Compound  Symmetry  System  Functional  Remark  Result  experimental value
Co2PtSc  P4/mmm  up-up-down-down spin configuration  DFT (LDA)  -  DOS within ~0.4 eV of EF 1.369 states/eV per atom; highest spin moment of any atom 0.898 μ_B; energy referenced to the solution from a parallel initial spin alignment 9.971 meV per Co atom  -
SnPt6Ti  P4/mmm  -  PET-OMat-S (machine-learned potential)  -  enthalpy of formation -0.64 eV atom⁻¹  -
Mo2BaO4  I41/amd  -  DFT (PBEsol)  -  highest spin moment of any atom 1.179 μ_B  -
Al6NiCu3  Amm2  -  HISS  -  DOS within ~0.2 eV of EF 0.299 states/eV per atom  -
Ag2MgTeSe4  Imma  (010) plane strained biaxially by +1%, remaining dimensions unchanged  DFT (r2SCAN)  -  mean distance to the closest neighbouring atom 2.799 angstrom; smallest first-neighbour distance of selenium 2.767 angstrom; maximum first-shell bond length around selenium 2.925 angstrom  -
Na2AuAsS4  Pmn21  -  PET-OMat-S (machine-learned potential)  -  B0 23 GPa  -
InSb3STe5  Cm  -  rVV10  -  enthalpy of formation -0.18 eV atom⁻¹  -
ordered In0.875Ga0.125Se0.5S0.5  P3m1  +0.75% uniaxial strain parallel to [0001]  r2SCAN+D3(BJ)  -  me* 0.19 m₀  -
TiHfLaKO6  F-43m  -  DFT (r2SCAN)  -  unit cell dimension a 8.005 angstrom; crystal density 6.478 g/cc; mean distance to the closest neighbouring atom 2.136 angstrom  -
In4C3  R-3m  uniaxial [11-20] strain of +4.5%, laterally clamped  DFT (PBEsol)  -  theoretical band gap Eg 0.00 eV  -
CaPdS2O  Cmcm  -  hybrid DFT (HSE06)  -  theoretical band gap Eg 0.00 eV  -
Al6CoLa  P4/mmm  -  PET-OMat-S (machine-learned potential)  -  C44 57.21 GPa; Hill-averaged Poisson ratio 0.236; longitudinal sound speed in the polycrystalline material 6.208 km s⁻¹; aggregate shear-wave velocity VS 3.650 km s⁻¹; Debye temperature ΘD from the average sound velocity 453.6 K  -
Pb5GeSn4  R3m  -  DFT (LDA)  -  cell volume per atom 36.2 Å^3/atom  -
TaAu6Sb  P4/mmm  -  DFT (PBEsol)  -  C33 159.2 GPa; C44 7.59 GPa; Hill-averaged Poisson ratio 0.461; longitudinal sound speed in the polycrystalline material 3.089 km s⁻¹; aggregate shear-wave velocity VS 0.834 km s⁻¹; Debye temperature ΘD from the average sound velocity 107.8 K  -
tetragonal CdCu2GeSe4  -  (001) in-plane biaxial strain of +1%  DFT (PBEsol)  -  theoretical band gap Eg 0.00 eV  unstrained CdCu2GeSe4 (stannite, I-42m): band gap = 1.29 eV (300 K, indirect)
Nb3Si5C8  P3m1  +1.2% uniaxial strain along [1-100]  WC  -  DOS within ~0.4 eV of EF 0.347 states/eV per atom  -
Ru3NbO8  C2/m  10 GPa  DFT (r2SCAN)  -  DOS within ~0.4 eV of EF 0.619 states/eV per atom  -
tetragonal TiCaO3 perovskite  -  +1.5% uniaxial strain parallel to [110]  evGW0@r2SCAN  -  theoretical band gap Eg 4.34 eV  unstrained TiCaO3 (perovskite): band gap = 3.5 eV (approximate value)
IrPb  P63/mmc  -  TM  -  enthalpy of formation 0.32 eV atom⁻¹  -
C8H8BrNSe2  P21  2 GPa  r2SCAN+D3(BJ)  doubtful  hole eff. mass (directional harmonic avg.) 2.404 m₀  -
Cs6OSe2  P-3m1  -  MS2  doubtful: it includes the strain energy of another functional's geometry  enthalpy of formation -1.11 eV atom⁻¹  -
C12H12Cl4N2Ni  P-1  -  HISS  -  me* 1.08 m₀  -
In5N2As2Sb  R3m  -2% uniaxial strain parallel to [0001]  DFT (r2SCAN)  -  cell volume per atom 23.9 Å^3/atom  -
WLu6O12  R-3  -  hybrid DFT (HSE06)  -  theoretical lowest direct bandgap 4.537 eV  -